Simulation summary

Q: What does MACE-MPA-0 (machine-learned potential) give for Al1 Co1 Ta1 (space group Cmmm, orthorhombic)?
A: The Hill-averaged shear modulus G_H is 50.42 GPa, the E_VRH is 137.9 GPa, the Hill-averaged Poisson ratio is 0.368, the longitudinal acoustic velocity (polycrystalline average) is 4.825 km s⁻¹, the polycrystalline shear wave velocity is 2.207 km s⁻¹ and the θ_D from elastic constants is 305.3 K.

Task: estimate the SevenNet-0 (machine-learned potential) result for Hf1 Nb1 O8 Zr2 (space group Cm, monoclinic).
Answer: Hill-averaged shear modulus G_H 28.12 GPa, E_VRH 79.44 GPa, Hill-averaged Poisson ratio 0.413, longitudinal acoustic velocity (polycrystalline average) 5.823 km s⁻¹, polycrystalline shear wave velocity 2.246 km s⁻¹ and θ_D from elastic constants 311.3 K